First-principles data

With transition-state theory on optB88-vdW//r2SCAN+rVV10, we obtain for the reaction Hf(OtBu)4 → Hf(OtBu)3* + OtBu* (Hf(OtBu)4 = tetrakis(tert-butoxo)hafnium) at a full inhibitor layer of acetylacetone (enol) (bound by Hacac → C5H7O2* + ½ H2; 2.5 per nm²) on clean Ru(0001) (A = 1.57 nm², P = 10 Pa) (remark: not checked against measurements; an unconfirmed saddle; the inhibitors move aside, over an unknown barrier; with estimated vibrations) a log10 k_fwd (k_fwd in s⁻¹, adsorbed reactant) at 250 °C of -12.1.
Calculations on the reaction O-[C3H9Si]* + Ru(EtCp)2 → O-Ru(EtCp)* + [C3H9Si]EtCp (Ru(EtCp)2 = bis(ethylcyclopentadienyl)ruthenium) at a full inhibitor layer of (dimethylamino)trimethylsilane (bound by SiMe3(NMe2) + H* → SiC3H9* + C2H7N; 2.7 per nm²) on amorphous Al2O3 with 7.2×10¹⁴ OH/cm² (A = 1.11 nm², P = 10 Pa) with transition-state theory on HSE06-D3(BJ)//r2SCAN+rVV10 (remark: not checked against measurements; a higher saddle may lie on the way; from a constrained structure, not a true saddle; one patch of a glass that a learned potential made; the slab has a lower form; with estimated vibrations) yield a log10 k_fwd (k_fwd in s⁻¹, adsorbed reactant) at 250 °C of -31.4.
Calculations on the reaction PH2(tBu) → C4H10P* + H* (by P-H scission, with the H going to the surface's O, opening one of the surface's Si-O bonds; PH2(tBu) = (tert-butyl)phosphine) on methylated amorphous SiO2 with 2.8 Si-CH3/nm² and 1.4 OH/nm² (model of SiOCH) (A = 1.45 nm², P = 10 Pa) with transition-state theory on rev-vdW-DF2//r2SCAN+rVV10 (remark: this method missed its lab check on sticking probabilities; one patch of a glass that a learned potential made; the slab may have a lower form; with estimated vibrations) yield a log10 k_fwd (k_fwd in s⁻¹, adsorbed reactant) at 250 °C of -16.3.
Calculations on the reaction Ru(tmm)(CO)3 → Ru(tmm)(CO)2* + CO* (Ru(tmm)(CO)3 = tricarbonyl(trimethylenemethane)ruthenium) at a full inhibitor layer of bis(dimethylamino)dimethylsilane (bound by SiMe2(NMe2)2 → SiC6H17N2* + ½ H2; 2.0 per nm²) on clean Mo(110) (A = 1.54 nm², P = 10 Pa) with transition-state theory on optB88-vdW//r2SCAN+rVV10 (remark: not checked against measurements; from a constrained structure, not a true saddle; the inhibitors move aside, over an unknown barrier; the rate leaves out the wait in a deeper state, so may be far too fast; the top may be a constrained point on the way into the layer; with estimated vibrations) yield a log10 k_fwd (k_fwd in s⁻¹, adsorbed reactant) at 250 °C of 11.7.
Calculations on the reaction [C4H7O]* + Mo(NtBu)2(NMe2)2 → NMe2* + [C4H7O]Mo(NtBu)2(NMe2)* (Mo(NtBu)2(NMe2)2 = bis(tert-butylimido)bis(dimethylamido)molybdenum) at a full inhibitor layer of butanal (bound by butanal → C4H7O* + ½ H2; 5.6 per nm²) on clean TiN(100) (A = 1.78 nm², P = 10 Pa) with transition-state theory on rev-vdW-DF2//r2SCAN+rVV10 (remark: not checked against measurements; from a constrained structure, not a true saddle; its electronic state is in doubt; with estimated vibrations) yield a log10 k_fwd (k_fwd in s⁻¹, adsorbed reactant) at 250 °C of -51.1.
With transition-state theory on ωB97M-V//r2SCAN+rVV10, we obtain for the reaction [C2F3O2]* + Hf(NMe2)4 → NMe2* + [C2F3O2]Hf(NMe2)3* (Hf(NMe2)4 = tetrakis(dimethylamido)hafnium) at a full inhibitor layer of CF3COOH (bound by CF3COOH + OH* → C2O2F3* + H2O; 4.2 per nm²), less one molecule per cell, on amorphous HfO2 with 6.7×10¹⁴ OH/cm² (A = 1.19 nm², P = 10 Pa) (remark: not checked against measurements; from a constrained structure, not a true saddle; one patch of a glass that a learned potential made; the constraint may raise the top; with estimated vibrations) a log10 k_fwd (k_fwd in s⁻¹, adsorbed reactant) at 250 °C of 3.1.
Calculations on the reaction [C4H7O]* + HfCp2Me2 → Me* + [C4H7O]Hf(C5H5)2Me* (HfCp2Me2 = bis(cyclopentadienyl)dimethylhafnium) at a full inhibitor layer of butanal (bound by butanal → C4H7O* + ½ H2; 4.0 per nm²), less one molecule per cell, on bare W(110) (1.48 nm² cell, gas at 10 Pa) with transition-state theory on optB88-vdW//r2SCAN+rVV10 (remark: not checked against measurements; with estimated vibrations) yield a log10 k_fwd (k_fwd in s⁻¹, adsorbed reactant) at 250 °C of 1.5.
Calculations on the reaction N-H* + Ru(tmm)(CO)3 → N-Ru(CO)3(tmm·H)* (Ru(tmm)(CO)3 = tricarbonyl(trimethylenemethane)ruthenium) at a full inhibitor layer of benzotriazole (bound by benzotriazole + NH2* → C6H4N3* + NH3; 3.4 per nm²), less one molecule per cell, on a-Si3N4 with an areal density of 4.3 per nm² for NH2 and 4.3 per nm² for NH (A = 1.16 nm², P = 10 Pa) with transition-state theory on HSE06-D3(BJ)//r2SCAN+rVV10 (remark: not checked against measurements; from a constrained structure, not a true saddle; its edge-sharing tetrahedra may be unusually reactive; one patch of a glass that a learned potential made; the slab has a lower form; the true top may be higher; with estimated vibrations) yield a log10 k_fwd (k_fwd in s⁻¹, adsorbed reactant) at 250 °C of -1.0.
Calculations on the reaction SiMe3(NMe2) → SiMe3* + NMe2* (with further changes of bonds; SiMe3(NMe2) = (dimethylamino)trimethylsilane) on hydroxylated hexagonal La2O3(0001) (10.0 OH/nm²) (A = 1.20 nm², P = 10 Pa) with transition-state theory on HSE06-D3(BJ)//r2SCAN+rVV10 (remark: r2SCAN+rVV10 missed its lab check on sticking probabilities; the slab has a lower form; the surface has many forms, and lower ones may exist; with estimated vibrations) yield a log10 k_fwd (k_fwd in s⁻¹, adsorbed reactant) at 250 °C of 0.7.